Calculated properties

Na2MnF6 in Fm-3m by PBEsol -> mean atomic volume 12.5 Å³ per atom
cubic potassium hexabromostannate in Fm$\bar{3}$m, biaxial ε$_{∥}$ = -0.8%, (001) plane by SevenNet-0 (machine-learned potential) -> mean atomic volume 34.9 Å³ per atom
Ga$_{5}$Al$_{3}$N$_{8}$ in Cm by PBEsol -> unit-cell edge length a 11.60 angstrom, lattice constant b 3.156 angstrom, lattice parameter c 10.92 angstrom, mass per unit volume 5.099 g cm⁻³, average nearest-neighbour interatomic distance 1.912 angstrom, conventional unit-cell parameter β 118.1 deg
Mg$_{2}$GeSiN$_{4}$ in Pc, shear strain of +3% between the [100] and [010] directions by r²SCAN -> average nearest-neighbour interatomic distance 1.839 angstrom, minimum first-shell coordination distance d$_{min}$ of Ge 1.840 angstrom, distance from Ge to its farthest first-shell neighbor 1.876 angstrom